According to r²SCAN, the (021) surface of NiGa16TiSn6O40 (P1) (no spin) (remark: may be polar) has a surface energy of 1.11 J/m².
At the r²SCAN level, the (20-3) surface of Mg3Sc2GeS4 (Cm) (remark: may be polar) shows a surface energy of 0.63 J/m².
At the r²SCAN+rVV10 level, the (211) surface of Be2GeTe4 (P-42c) (remark: perhaps lowered by a distortion) shows a surface energy of 0.57 J/m².
According to r²SCAN, the (0001) surface of La13Ir3O24 (R-3) (remark: may be polar) has a surface energy of 1.04 J/m².
At the r²SCAN+rVV10 level, a (103)-oriented Li7BiS2 surface (I41md) shows a surface energy of 0.58 J/m².
According to r²SCAN, the (11-22) surface of YNi3Cu2 (P6/mmm) (no spin) has a surface energy of 2.02 J/m².
At the r²SCAN level, a (100)-oriented Zr2TiSi surface (P42/n) shows a surface energy of 1.86 J/m².
According to r²SCAN, a (100)-oriented Ca6Sn2O surface (Fm-3m) (remark: may be polar) has a surface energy of 0.90 J/m².
According to r²SCAN+rVV10, a (116)-oriented Zr2Bi surface (I4/mmm) has a surface energy of 1.45 J/m².
According to RPBE, a (100)-oriented GaSn2Bi surface (I-42d) (remark: perhaps lowered by a distortion) has a surface energy of 0.35 J/m².
According to r²SCAN, a (010)-oriented TiMnCo surface (Cmcm) has a surface energy of 2.39 J/m².
According to r²SCAN, a (100)-oriented MgGa2Te4 surface (I-4) has a surface energy of 0.42 J/m².
According to r²SCAN, a (010)-oriented Ru7IrO16 surface (Immm) has a surface energy of 1.32 J/m².
At the r²SCAN level, a (112)-oriented NbS surface (I41md) shows a surface energy of 1.09 J/m².
At the r²SCAN level, a (111)-oriented YZrRh2 surface (Amm2) shows a surface energy of 1.36 J/m².
At the r²SCAN level, a (120)-oriented Zr19N20 surface (I4/m) shows a surface energy of 1.56 J/m².